First-principles data

| compound | symmetry | system | measured | theory | remark | result |
|---|---|---|---|---|---|---|
| w-boron nitride | #186 | - | BN (hexagonal, P63/mmc): band gap = 6.4 eV (approximate) | GW (G₀W₀@PBE) | - | theoretical band gap 6.73 eV |
| ZrHfSe₂Te₂ | - | two-dimensional crystal | - | HSEsol | doubtful: the step to a band edge, which was taken from another method's bands, may not hold here | electron affinity 4.81 eV |
| Bi2S3 | - | sheet, -2% biaxial strain in its plane | - | r2SCAN | - | effective mass of electrons 0.39 m₀ |
| Hg3SO6 | P3121 | - | - | rev-vdW-DF2 | - | theoretical band gap 0.52 eV |